Computed values

α-cristobalite SiO2(101) surface with 4.9 single silanol groups per nm², band of the bend of OH bonded to Ta (one mode per cell) at the reacting site after the step Ta-O-H* + HfCl4 → Ta-O-HfCl3* + HCl (earlier: TaCl5 binds at O-H and loses Cl as HCl, then H2O replaces the grafted group's Cl with OH, releasing HCl (four times)), 1.6 nm² cell; r²SCAN+rVV10 (remark: such values missed their lab check in r2SCAN+rVV10; the product may have lower forms); ν̃_harm 514 cm-1; harmonic frequency with H replaced by D 404 cm-1